Calculated properties

DFT-PBEsol predicts that delta-Al3Ni2 (space group P-3m1) (-1% uniaxial strain along [11-20]) (remark: without LO-TO splitting) has a highest phonon wavenumber at q = 0 (without LO–TO splitting) of 384 cm-1.
SevenNet-0 (machine-learned potential) predicts that W<sub>5</sub>AlTa<sub>4</sub> (space group P4/mmm, No. 123) (remark: without LO-TO splitting) has a highest phonon wavenumber at q = 0 (without LO–TO splitting) of 315 cm-1.